{"compound": "Mg at the Σ3(111)[1-10] symmetric tilt CTB of fcc Ir", "system": "substituting for Ir, 5.21 solute atoms per nm²", "method": "LAK + Landauer transport", "remark": "the same calculation in r2SCAN missed its lab check on pure metals' clean boundaries; may not be converged", "specific resistance added to the clean boundary's [fΩ m²]": 0.63, "specific resistance [fΩ m²]": 0.730, "mean electron reflection probability [%]": 57.6, "Landauer conductance per area [×10¹⁵ S/m²]": 0.7889}